{"compound": "Sc5SiS5", "space_group": "C2/m, monoclinic", "method": "r2SCAN meta-GGA", "D(E) averaged from about 0.4 eV below to about 0.4 eV above EF [states/eV per atom]": 0.218}
{"compound": "HfTaNb4B8", "space_group": "C2/m", "method": "SCAN", "D(E) averaged from about 0.4 eV below to about 0.4 eV above EF [states/eV per atom]": 0.239}
{"compound": "Ti3TaGa2C2", "space_group": "P3m1", "method": "DFT (PBEsol)", "D(E) averaged from about 0.4 eV below to about 0.4 eV above EF [states/eV per atom]": 0.354}
{"compound": "TaMo3Se6Te2", "space_group": "P-6m2, hexagonal", "system": "indium-on-molybdenum substitution (site 2 of 2), 11.1% In-doped", "method": "rVV10", "D(E) averaged from about 0.4 eV below to about 0.4 eV above EF [states/eV per atom]": 0.468}
{"compound": "HfRu2Ge", "space_group": "Fm-3m, cubic", "system": "antimony-on-germanium substitution, 1 out of 8", "method": "r2SCAN meta-GGA", "D(E) averaged from about 0.4 eV below to about 0.4 eV above EF [states/eV per atom]": 0.455}
{"compound": "MnFePtNi9", "space_group": "Amm2, orthorhombic", "method": "DFT-LDA", "D(E) averaged from about 0.4 eV below to about 0.4 eV above EF [states/eV per atom]": 1.305, "spin polarization near EF [%]": -26.30, "largest on-site spin moment [Bohr magnetons]": 3.025}
{"compound": "LaPt4Ag", "space_group": "F-43m", "system": "Zn substituting for Ag, 1 in 8", "method": "r2SCAN meta-GGA", "D(E) averaged from about 0.4 eV below to about 0.4 eV above EF [states/eV per atom]": 0.530}
{"compound": "Y5Si3", "space_group": "P63/mcm, hexagonal", "system": "palladium-on-silicon substitution, 1 out of 12", "method": "HSEsol", "D(E) averaged from about 0.4 eV below to about 0.4 eV above EF [states/eV per atom]": 0.495}
{"compound": "MgTi2Rh3", "space_group": "P4/mmm, tetragonal", "method": "r2SCAN+SOC", "D(E) averaged from about 0.4 eV below to about 0.4 eV above EF [states/eV per atom]": 0.737}
{"compound": "IrB3", "space_group": "P63/mmc, hexagonal", "system": "aluminum-on-boron substitution (6-fold site), 1 out of 54", "method": "r2SCAN+D3(BJ)", "D(E) averaged from about 0.4 eV below to about 0.4 eV above EF [states/eV per atom]": 0.384}
{"compound": "Sc3Pd12Sb", "space_group": "P4/mmm, tetragonal", "system": "neutral scandium vacancy defect (site 1 of 2), cell size N_atoms = 32", "method": "GAM", "D(E) averaged from about 0.4 eV below to about 0.4 eV above EF [states/eV per atom]": 0.618}
{"compound": "Nb2Ru", "space_group": "P-3m1, trigonal", "system": "neutral niobium vacancy defect (next to 2 Nb and 6 Ru), cell size N_atoms = 54", "method": "HSE06 hybrid DFT", "D(E) averaged from about 0.4 eV below to about 0.4 eV above EF [states/eV per atom]": 0.421}